r²SCAN run on low-density a-InGaZnO₄ model with ρ = 5.53 g·cm⁻³, O atom (bonded to 1 In and 2 Ga; 3.06 Å from the defect) at an O vacancy holding one H (charge +1; as H on metal; the missing O was bonded to 2 In and 1 Zn; nearest metals In at 1.9 Å, In at 2.0 Å, In at 3.2 Å, Zn at 3.4 Å and In at 3.4 Å) (remark: such values missed their lab check; a learned potential made the glass; includes a lasting rearrangement of the glass) finished: ¹⁷O quadrupolar coupling constant C_Q = 6.09 MHz, electric field gradient asymmetry parameter = 0.43